amorphous InGaZnO4 (cooled at 270 K/ps), O atom (bonded to 1 In, 1 Ga and 2 Zn at 1.89 to 2.15 Å), defect-free, quenched sample 7 | HSE06 on r2SCAN geometries (remark: such values missed their lab check; a learned potential made the glass) | oxygen-17 quadrupolar coupling C_Q: -3.52 MHz